Simulation summary

In on As's site near the interface of Al2O3 on In-terminated InAs(001), 5.1 Å into the InAs from interface 1, the upper cation-terminated (001) face of InAs against Al2O3, at a site bonded to 4 In by HSE (remark: one site in one model; one charge is only metastable; this method missed its lab check) → trap energy ET − Ev in InAs band-edge reference, vertical transition -1 → -2 1.16 eV, E_rel (q: -1 → -2, after the vertical transition) 0.27 eV, trap energy ET − Ev in InAs band-edge reference, vertical transition -2 → -1 0.67 eV, E_rel (q: -2 → -1, after the vertical transition) 0.23 eV, mass-weighted structural difference between the equilibrium geometries in charge states -1 and -2 3.6 amu^½ Å